First-principles data

Within r2SCAN meta-GGA, Zr2Ir3Ga9 (space group Cmcm) is found to have a nearest neighbours (Ir–Ga) of 2.49 Å and a nearest neighbours (Zr–Ga) of 2.93 Å.